First-principles data

| crystal | space group | case | functional | remark | result |
|---|---|---|---|---|---|
| hexagonal Pd2Si | #189 | niobium diffusion by exchange with a vacancy, on the Pd sublattice, in a pair with one Pd vacancy | RPBE on r²SCAN geometries | not checked against measurements; activation energies built on it missed their lab check | migration energy in the (001) plane 1.65 eV; energy of the highest solute–vacancy exchange transition state above the lowest-energy solute–vacancy pair 1.65 eV |
| diffusion of the pair of substitutional Ru and a vacancy on Si sites in bulk C11b WSi2 | - | - | RPBE | not checked against measurements | diffusion barrier 0.91 eV |
| hexagonal Ti3SiC2 | #194 | rhenium diffusion by exchange with a vacancy, on the Si sublattice, in a pair with one Si vacancy | DFT (r2SCAN) | not checked against measurements; activation energies built on it missed their lab check | migration energy in the (001) plane 1.12 eV; energy of the highest solute–vacancy exchange transition state above the lowest-energy solute–vacancy pair 1.12 eV |
| diffusion of the Ti self-interstitial along the coincidence interface of C54 TiSi2(001) with Si-terminated 3C-SiC(111) | - | matched at 3:7 surface cells, rotated by 10.7°, SiC strained by 1.6% and 1%, with a the shortest axis and c the longest | RPBE | the same calculation in r2SCAN missed its lab check; an idealized interface | energy barrier to migration along [110] 2.27 eV; E_m in the plane, perpendicular to [110] 2.27 eV |